DFT results

crystal & symmetry & system & theory & remark & result & experiment \\
\hline
HfTaS2Te2 & P2/m & - & LDA & doubtful: it includes the strain energy of another functional's geometry & formation energy -1.01 eV/atom & - \\
Zr$_{2}$Ti$_{2}$VN$_{5}$ & Imm2, #44 & - & vdW-DF-cx & doubtful: it includes the strain energy of another functional's geometry & formation energy -1.75 eV/atom & - \\
InBP$_{2}$ & R3m, #160 & substitutional Zn on the In site, 25% Zn-doped & PBE & - & lattice constant a 3.581 Å; lattice constant c 18.91 Å; mean distance from the doped site to its 4 nearest neighbours 2.338 Å; change in volume per atom -5.526 % & - \\
PdNiGeSi & Pmn21 & (100) surface, 7.0 Å film & rSCAN & - & work function 4.68 eV & - \\
InGaS$_{2}$ & R3m, #160 & free-standing 2D crystal, number of layers: 1 & LDA & - & calculated smallest direct gap 1.930 eV & - \\
cubic perovskite BaTiO$_{3}$ & - & - & r2SCAN & - & lattice constant a 3.994 Å; density 6.077 g/cm³; mean distance to the nearest neighbour 2.162 Å; mean distance from Ba to its 12 nearest neighbours 2.824 Å & a = 4.01 Å (cubic perovskite), density 6 g/cm³ (cubic perovskite) \\
TaMoS$_{2}$Se$_{2}$ & P3m1, #156 & biaxially strained by -1.5% in the (0001) plane & PBE+D3(BJ) & - & lattice constant a 3.241 Å; lattice constant c 12.41 Å & - \\
NbMn & R-3m & (10-10) surface, 3.5 Å film & PBE & doubtful & density of states within about 0.2 eV of the Fermi level 1.319 states/eV per atom & - \\